Simulation summary

When tetragonal Mg3La4Ge (P4/mmm) is calculated with DFT (PBEsol), the bulk modulus B0 is 41 GPa.